First-principles data

Calculations on VZr2N3 in I4/mmm with PBEsol (remark: not the ground state; without LO-TO splitting) yield a highest Γ-point phonon frequency of 656 cm-1.

Calculations on calcium cyanamide (CaCN₂) in R3̄m, #166 with TPSS yield a calculated E_gap of 3.99 eV.

Calculations on ordered Ta₀.₅Nb₀.₅ in Pm3̄m, #221 with LAK yield a DOS near EF (about ±0.4 eV) of 1.251 states/eV per atom.

With PBE+D3(BJ), we obtain for LaSi₂Ge₂ in P3̄m1, #164 (cell parameters taken from LaAl₂Ge₂) a DOS near EF (about ±0.2 eV) of 0.553 states/eV per atom.